Simulation summary

When rocksalt hafnium monocarbide (space group #225) is calculated with phonons alone in r2SCAN, at 300 K, the mean free path of electrons at 300 K in r2SCAN is 24.8 nm.
When InScCl6 (space group #146) is calculated with HSE06, the theoretical band gap is 4.9 eV.
When BeMgGeSe4 (space group #82) (temperature: 300, carriers: holes, doping: 19) is calculated with r2SCAN, the share of polar phonons in the pure crystal's scattering of holes at 300 K is 89 %, the holes' deformation potential is 1.0 eV and the electronic permittivity, as AMSET was given it is 6.2.
We ran r2SCAN on KPt7C15N15 (space group #5) and found that its cohesive energy is 5.81 eV/atom.